DFT results

formula & space group & theory & result \\
\hline
ordered SnSe$_{0.5}$S$_{0.5}$ & Pmc2$_1$ & vdW-DF3-opt2 & crystal density 5.60 g/cm^3; energy relative to the most stable decomposition products 6 meV per atom \\
SrNiCo$_2$O$_6$ & C2/m & r2SCAN+U & energy relative to the most stable decomposition products -27 meV per atom \\